Simulation summary

Calculations on neutral Ga on the As site (next to 1 Al and 3 Ga) in Al₄Ga₂As₃Sb₃ [P3m1, trigonal] (48-atom cell) with HISS yield a calculated E_gap (HOMO-LUMO) of 0.000 eV and a largest on-site spin moment of 0.341 μB.